DFT results

According to r²SCAN with a full core hole, an O atom (neighbours Ga at 1.86 Å (which has 4 O), Ga at 1.86 Å (4 O), In at 2.17 Å (5 O)) in a-InGaZnO4 at a low density of 5.24 g/cm³ (defect-free, quenched sample 3, 1 eV broadening, energy scale calibrated to ZnO's measured peak) (remark: not checked against measurements; a learned potential made the glass) has a peak cross-section of the O K-edge absorption (1st of 3 peaks) of 1.00 Mb, a peak cross-section of the O K-edge absorption (2nd of 3 peaks) of 0.95 Mb and a peak cross-section of the O K-edge absorption (3rd of 3 peaks) of 0.56 Mb.